Formula & System & Method & Remark & Shortest Cl(adsorbate)–Cu(surface) bond length [angstrom] & Longest Cl–Cu bond length to the surface [angstrom] & z − z(top heavy atom of the adsorbate-free surface) [angstrom] \\
\hline
bare Cu(111) slab & Cl atom (bonded to 3 Cu of the surface; one of 2 alike) of reacted SO2Cl2 (split into O2S (on Cu) and 2 × Cl (on Cu)), coverage 1.14 per nm² & r2SCAN+rVV10 & other products may be lower & 2.36 & 2.39 & 1.9 \\